First-principles data

r²SCAN predicts that the (100) surface plane of tetragonal iron nickel palladium nitride (Fe2NiPdN) (P4/mmm, No. 123) (FeNiN-terminated, with FePd beneath) has an electron work function of 4.48 eV.
r²SCAN+rVV10 predicts that the (001) surface plane of monoclinic IrLa4SSe2 (P2/m, No. 10) (La-terminated, with La and IrS beneath) has an electron work function of 3.00 eV.